compound	case	functional	remark	initial-state O 1s core-level shift (CLS) from the mean O binding energy in the defect-free film [eV]	defect-induced initial-state shift in the O 1s binding energy of the same atom [eV]
reduced-density amorphous InGaZnO4 (ρ = 4.75 g cm⁻³)	O atom (bonded to 2 In and 1 Ga; 2.40 Å from the defect) at interstitial H (charge -1; as H on metal; nearest metals Ga at 1.5 Å, In at 3.0 Å, Ga at 3.2 Å, Ga at 3.4 Å and Ga at 3.5 Å)	r2SCAN meta-GGA	not checked against measurements; a learned potential made the glass; usually not the lowest form at this charge; without the cell's charged background, about 0.2 eV higher per unit of positive charge; with the core hole its sign may differ	-0.73	-0.08